Computed values

r²SCAN gives Pt<sub>3</sub>Hf<sub>2</sub> (I4/mmm, #139) a rigidity modulus of 69.2 GPa and a modulus of elasticity in tension of 186 GPa.
r²SCAN gives Cr<sub>3</sub>V<sub>3</sub>BP<sub>2</sub> (P-62m, #189) (non-spin-polarized) a rigidity modulus of 148 GPa and a modulus of elasticity in tension of 373 GPa.